First-principles data

YAl2InN4 (Pmmm) / DFT (PBEsol) (remark: doubtful: the cell and its end members may not have kept one structure) / energy of mixing from Y3InN4 and Al3InN4 in the Pmmm structure: 250.4 meV/atom